[a learned potential, on a structure that the potential relaxed and DFT didn't] Ca4NiGe [Cmce]: V_MLIP (MLIP-relaxed geometry, not DFT-relaxed) = 28.35 Å^3/atom, energy of formation ΔE_f from a machine-learned interatomic potential at the geometry optimized with that potential rather than DFT = -0.268 eV per atom, energy relative to competing phases from a machine-learning potential, on a geometry optimized with the potential but not with DFT = 95 meV per atom
[a learned potential, on a structure that the potential relaxed and DFT didn't] Rh4AgSiP11 [Cm]: V_MLIP (MLIP-relaxed geometry, not DFT-relaxed) = 15.18 Å^3/atom, energy of formation ΔE_f from a machine-learned interatomic potential at the geometry optimized with that potential rather than DFT = -0.516 eV per atom, energy relative to competing phases from a machine-learning potential, on a geometry optimized with the potential but not with DFT = 88 meV per atom
[a learned potential, on a structure that the potential relaxed and DFT didn't] WMoN2 [Pmmm]: V_MLIP (MLIP-relaxed geometry, not DFT-relaxed) = 11.38 Å^3/atom, energy of formation ΔE_f from a machine-learned interatomic potential at the geometry optimized with that potential rather than DFT = -0.325 eV per atom, energy relative to competing phases from a machine-learning potential, on a geometry optimized with the potential but not with DFT = 67 meV per atom
[a learned potential, on a structure that the potential relaxed and DFT didn't] Li5Si2B12 [Amm2, No. 38]: V_MLIP (MLIP-relaxed geometry, not DFT-relaxed) = 10.66 Å^3/atom, energy of formation ΔE_f from a machine-learned interatomic potential at the geometry optimized with that potential rather than DFT = -0.156 eV per atom, energy relative to competing phases from a machine-learning potential, on a geometry optimized with the potential but not with DFT = 84 meV per atom
[a learned potential, on a structure that the potential relaxed and DFT didn't] IrW2C [R-3m, No. 166]: V_MLIP (MLIP-relaxed geometry, not DFT-relaxed) = 12.93 Å^3/atom, energy of formation ΔE_f from a machine-learned interatomic potential at the geometry optimized with that potential rather than DFT = 0.067 eV per atom, energy relative to competing phases from a machine-learning potential, on a geometry optimized with the potential but not with DFT = 319 meV per atom
[a learned potential, on a structure that the potential relaxed and DFT didn't] ordered Hf0.5Zr0.5OsSb [P-4m2, No. 115]: V_MLIP (MLIP-relaxed geometry, not DFT-relaxed) = 20.88 Å^3/atom, energy of formation ΔE_f from a machine-learned interatomic potential at the geometry optimized with that potential rather than DFT = -0.399 eV per atom, energy relative to competing phases from a machine-learning potential, on a geometry optimized with the potential but not with DFT = 177 meV per atom
[a learned potential, on a structure that the potential relaxed and DFT didn't] MgBa2B3C3O9N3 [R3, No. 146]: V_MLIP (MLIP-relaxed geometry, not DFT-relaxed) = 11.17 Å^3/atom, energy of formation ΔE_f from a machine-learned interatomic potential at the geometry optimized with that potential rather than DFT = -2.164 eV per atom, energy relative to competing phases from a machine-learning potential, on a geometry optimized with the potential but not with DFT = 36 meV per atom
[a learned potential, on a structure that the potential relaxed and DFT didn't] Ag4Li2O [P-3m1, No. 164]: V_MLIP (MLIP-relaxed geometry, not DFT-relaxed) = 13.47 Å^3/atom, energy of formation ΔE_f from a machine-learned interatomic potential at the geometry optimized with that potential rather than DFT = -0.767 eV per atom, energy relative to competing phases from a machine-learning potential, on a geometry optimized with the potential but not with DFT = 129 meV per atom
[a learned potential, on a structure that the potential relaxed and DFT didn't] ReScC2 [R-3m, No. 166]: V_MLIP (MLIP-relaxed geometry, not DFT-relaxed) = 10.70 Å^3/atom, energy of formation ΔE_f from a machine-learned interatomic potential at the geometry optimized with that potential rather than DFT = -0.248 eV per atom, energy relative to competing phases from a machine-learning potential, on a geometry optimized with the potential but not with DFT = 161 meV per atom
[a learned potential, on a structure that the potential relaxed and DFT didn't] LiRh2As [Fm-3m]: V_MLIP (MLIP-relaxed geometry, not DFT-relaxed) = 12.51 Å^3/atom, energy of formation ΔE_f from a machine-learned interatomic potential at the geometry optimized with that potential rather than DFT = -0.582 eV per atom, energy relative to competing phases from a machine-learning potential, on a geometry optimized with the potential but not with DFT = -58 meV per atom
[a learned potential, on a structure that the potential relaxed and DFT didn't] GaHg2AgSCl3 [C2/m, No. 12]: V_MLIP (MLIP-relaxed geometry, not DFT-relaxed) = 27.56 Å^3/atom, energy of formation ΔE_f from a machine-learned interatomic potential at the geometry optimized with that potential rather than DFT = -0.670 eV per atom, energy relative to competing phases from a machine-learning potential, on a geometry optimized with the potential but not with DFT = 105 meV per atom
[a learned potential, on a structure that the potential relaxed and DFT didn't] VTiMgN3 [P63mc, No. 186]: V_MLIP (MLIP-relaxed geometry, not DFT-relaxed) = 9.19 Å^3/atom, energy of formation ΔE_f from a machine-learned interatomic potential at the geometry optimized with that potential rather than DFT = -1.321 eV per atom, energy relative to competing phases from a machine-learning potential, on a geometry optimized with the potential but not with DFT = 33 meV per atom
[a learned potential, on a structure that the potential relaxed and DFT didn't] AlBeTbB3 [Cmmm, No. 65]: V_MLIP (MLIP-relaxed geometry, not DFT-relaxed) = 10.89 Å^3/atom, energy of formation ΔE_f from a machine-learned interatomic potential at the geometry optimized with that potential rather than DFT = -0.353 eV per atom, energy relative to competing phases from a machine-learning potential, on a geometry optimized with the potential but not with DFT = 120 meV per atom
[a learned potential, on a structure that the potential relaxed and DFT didn't] AlLiRbF5 [Imma, No. 74]: V_MLIP (MLIP-relaxed geometry, not DFT-relaxed) = 13.25 Å^3/atom, energy of formation ΔE_f from a machine-learned interatomic potential at the geometry optimized with that potential rather than DFT = -3.548 eV per atom, energy relative to competing phases from a machine-learning potential, on a geometry optimized with the potential but not with DFT = 37 meV per atom
[a learned potential, on a structure that the potential relaxed and DFT didn't] Sn3Ti8Sr4BaO24 [Pmm2, No. 25]: V_MLIP (MLIP-relaxed geometry, not DFT-relaxed) = 12.35 Å^3/atom, energy of formation ΔE_f from a machine-learned interatomic potential at the geometry optimized with that potential rather than DFT = -3.094 eV per atom, energy relative to competing phases from a machine-learning potential, on a geometry optimized with the potential but not with DFT = 38 meV per atom
[a learned potential, on a structure that the potential relaxed and DFT didn't] RhCsTe2 [P63/mmc, No. 194]: V_MLIP (MLIP-relaxed geometry, not DFT-relaxed) = 29.73 Å^3/atom, energy of formation ΔE_f from a machine-learned interatomic potential at the geometry optimized with that potential rather than DFT = -0.708 eV per atom, energy relative to competing phases from a machine-learning potential, on a geometry optimized with the potential but not with DFT = 34 meV per atom